First-principles data

With r2SCAN on HSE06 geometries, we obtain for N on O's site next to W on Hf's site in HfZrO4 (Pc) (polar orthorhombic phase, Hf and Zr in alternate (001) planes, charge -1, spin 1, on the O site with 2 Hf and 2 Zr at a mean 2.19 Å, about C1 symmetry, nucleus: Zr with 7 O at 2.04 to 2.25 Å, 3.44 Å from the atom with the most spin) (remark: hardly checked against measurements for such a metal; the isotropic part lacks core polarization; in a test radical the isotropic part was over 25% off the all-electron value) a Zr-91 spin-dipolar hyperfine constant A_dip (A∥ = A_iso + 2A_dip) of -0.24 MHz.
Calculations on scandium substituting for zirconium in monoclinic zirconium dioxide (P2_1/c, no. 14) (charge +1, spin 1, about C1 symmetry, nucleus: Zr with 7 O at 2.06 to 2.25 Å, 2.19 Å from the atom with the most spin) with HSE06 (remark: a lower, rearranged state exists; the isotropic part lacks core polarization) yield a Zr-91 spin-dipolar hyperfine constant A_dip (A∥ = A_iso + 2A_dip) of 0.31 MHz.
Calculations on N on O's site next to Zr on Al's site in alpha-Al2O3 (R-3c) (charge -1, spin 1/2, about C1 symmetry, nucleus: Zr with 1 N at 2.06 Å and 5 O at 2.07 to 2.22 Å, part of the defect and with the most spin) with HSE06 (remark: hardly checked against measurements for such a metal; the orbital term is left out, and may be large; the isotropic part lacks core polarization) yield a Zr-91 spin-dipolar hyperfine constant A_dip (A∥ = A_iso + 2A_dip) of 26.4 MHz.